First-principles data

We ran a mean-field microkinetic model on rev-vdW-DF2 (worse than guessing on published processes) on three-step thermal ALD of PtSi (PtF<sub>6</sub>/Si<sub>2</sub>Cl<sub>6</sub>/H<sub>2</sub>) on the Si termination of PtSi(011) (axis convention b < a < c) (doses: 10 Pa for 2 s then 100 Pa for 10 s then 100 Pa for 10 s, with 5 s purges) (remark: this model missed its lab check; saturation is unsure, as dense layers rebuild the surface; no growth of PtSi; that may be false, as this functional puts deposition too far uphill; not yet steady) and found that its net Pt growth per cycle at 300 °C is 0.00 atoms/nm² and its net Si growth per cycle at 300 °C is 0.00 atoms/nm².